Computed values

formula  space group  case  functional  remark  mean electron mass [m_e]
ordered Hf0.2Zr0.8O2  I4/m  +0.75% equibiaxial strain in (001)  DFT (PBEsol)  doubtful: the result may have an error that comes from the set-up or the analysis  0.79